First-principles data

With r²SCAN ΔSCF on r²SCAN+rVV10 geometries, we obtain for a surface Hf atom (bonded to 6 O, and to Cl of the adsorbate; 3.1 Å below the adsorbate-free surface's top heavy atom) beside intact adsorbed SnCl4 on amorphous HfO2 with 6.7 OH groups/nm² (at a coverage of 0.84/nm²) (remark: its lab check passed, but had no case like this; one small patch, and a learned potential made the glass; less sure for a transition metal in a compound) a Hf 4f7/2 CLS relative to the substrate component of 0.57 eV, an initial-state part of BE(Hf 4f7/2) − BE(substrate Hf 4f7/2) of 0.53 eV and a core-hole screening contribution to the Hf 4f7/2 BE shift relative to the substrate signal of 0.04 eV.